KSmSe4 (P4/nbm) / HSE06 (remark: 4f levels left out) / calculated least direct gap: 2.16 eV
LaRu2In2B (P4/mmm) / r2SCAN / permittivity at 633 nm (ε1): 3.3 / permittivity at 633 nm (ε2): 14
W17O47 (P2/m) / r2SCAN+U / nearest neighbours (W–O): 1.78 Å
cotunnite-type MnF2 (Pnma) / r2SCAN+U / hole mass (along a): 6.8 m_e / hole mass (along b): 12 m_e
Ca2LaRuO6 (P2_1/c) / r2SCAN shifted to the HSE06 gap / onset of direct absorption at 1 per μm: 2.98 eV / calculated onset above band gap: 0.12 eV / onset of direct absorption at 10 per μm: 3.18 eV / direct absorption at 589 nm: 0.00 per μm / efficiency of an ideal solar cell 0.5 μm thick by direct absorption: 4.6 %
Ti4Ta2NbMo2 (P-1) / r2SCAN (remark: metallic, and in good metals electrons carry most of the heat) / bulk over shear modulus: 2.99 / longitudinal sound speed: 5.12 km/s / transverse sound speed: 2.46 km/s / mean sound speed: 2.77 km/s / Debye temperature: 321 K / minimum lattice thermal conductivity: 0.85 W/(m K)
PuP2IO8 (C2/m) / r2SCAN / nearest neighbours (P–O): 1.52 Å / nearest neighbours (I–O): 2.08 Å / nearest neighbours (Pu–O): 2.22 Å
GdPuCl6 (C2) / r2SCAN+rVV10 / net magnetic moment: 0.25 μB per atom